Calculated properties

With PBEsol, we obtain for trigonal hafnium titanium oxide Hf2TiO6 (P-3m1) a harmonic mean of the directional hole effective masses of 0.696 m_0.